Q: What does RPBE on rescaled r²SCAN geometries give for (100) cleavage through a layer of substitutional In on Cu sites in cubic Cu [Fm-3m, no. 225] (3.92 In per nm² or 1 per 4 primitive cells of the plane, neutral cell, cut between atomic planes 1.79 Å apart) (remark: not checked against measurements)?
A: The change in rigid work of separation per In atom relative to the pure crystal is -0.69 eV, the rigid-block cohesive strength estimated at the separation of maximum traction in r2SCAN is 15.5 GPa and the peak traction change Δσ_max/σ_max,0 relative to the pure crystal (estimated at the r²SCAN peak opening) is -15.1 %.